First-principles data

Calculations on ClO4Ta (C2) with DFT-r2SCAN yield an ε∞ of 4.02.